When Gd2CBr2 (space group P-3m1) is calculated with PBE+D3, the ρ is 6.71 g/cm³.
We ran GGA-PBE on monoclinic strontium ruthenium oxide (Sr2Ru3O10) (space group No. 12) and found that its mean atomic volume is 13.8 Å³/atom.
When Cs2SrBr2Cl2 (space group I212121) is calculated with r2SCAN+rVV10, the ΔH_f is -2.35 eV atom⁻¹.
We ran r²SCAN on rhombohedral sodium lanthanum sulfide (NaLaS2) (space group No. 166) and found that its r2SCAN high-frequency relative permittivity is 4.80.